Simulation summary

Crystal; Symmetry; Case; Method; Remark; Result
O vacancy with 2 added F atoms near the amorphous Al2O3/bixbyite In2O3(001) interface; -; 1.9 Å into the a-Al2O3 from interface 1; HSE; one site in one model; net spin moment (charge state 0) 0.00 μB
V on Pt(100) in pseudomorphic registry; -; -; rev-vdW-DF2; "the same calculation in r2SCAN+rVV10 missed its lab check on wetting; a layer relaxed to another structure in this method"; "energy per atom to add monolayer 2 from the unstrained bulk metal -0.22 eV; energy per atom to add monolayer 3 from the unstrained bulk metal -0.01 eV"
hydroxylated β-Ga2O3(010) surface with 5.8 terminal and 5.8 bridging OH groups per nm²; -; "surface Ga atom (bonded to 4 O; 3.4 Å below the surface's top heavy atom; one of 4 alike)"; r2SCAN+rVV10; -; "shortest bond length Ga-O 1.82 Å; longest bond length Ga-O 1.85 Å"
rutile phase of TiO2; -; monodomain epitaxial (111) film, misfit strain +0.5%, C2/c symmetry, a ≤ b in the ideal rutile setting, at 0 K and constant strain; r2SCAN+rVV10 with PBEsol's Born charges and ε∞; "this method missed its lab check; its symmetry isn't settled; undoped rutile TiO2 comes out much too soft"; "lowest principal static permittivity 273; middle principal static permittivity 280; highest principal static permittivity 540"
Ru(EtCp)(dmpd) adsorbed on Ru(0001) precovered with 3.8 NH per nm²; -; 1.59 nm² cell, dmpd: 2,4-dimethylpentadienyl; rev-vdW-DF2; -; "net Bader charge on the adsorbate -0.09 e; work function change on adsorption -0.70 eV; highest harmonic wavenumber of the adsorbate 3139 cm-1"
Si(110) bearing one H per top Si atom, following adsorption of 3.2 HF per nm²; -; 1.25 nm² surface cell; r2SCAN+rVV10; a rebuilt layer, which a real surface needn't reach; "mean Bader charge before the modification (lifted surface Si bonded to 3 F of the added atoms) 0.67 e; mean Bader charge after the modification (lifted surface Si bonded to 3 F of the added atoms) 2.10 e; mean length of the intact back bonds to Si before the modification (lifted surface Si bonded to 3 F of the added atoms) 2.344 Å; mean length of the intact back bonds to Si after the modification (lifted surface Si bonded to 3 F of the added atoms) 2.328 Å"
NiSi; Pnma; free-standing 0.84 nm thick (001) film, 12 atomic layers, both faces Si-terminated and cut 0.59 Å above the next Ni layer, 300 K, current along [010]; RPBE on rescaled r2SCAN geometries; "not checked against measurements; a slightly lower magnetic state may exist"; "ballistic conductance per width 7.03 G₀/nm; ballistic conductance per cross-sectional area 0.642 ×10¹⁵ S/m²; ratio to the bulk's ballistic conductance per area 1.14; ratio to the bulk's conductivity (at the same constant relaxation time) 0.820"
the aqueous cleavage of the Si-O bond of Si(OSiH3)F2-OSiH3 (a cluster model of SiO2) by OH⁻ with N(CH3)4⁺; -; 3 further explicit waters, etchant at 1 mol/L, its parts already together, associative path; ωB97M-V/SMD//B3LYP-D4; "this method missed its lab check; the change with temperature is unreliable"; "Gibbs energy barrier at 80 °C (largest rise from the reactants or any minimum reached first) 66.4 kJ/mol; log10 of the Eyring rate per bond in s⁻¹ (80 °C, 1 mol/L of preassociated etchant) 3.0"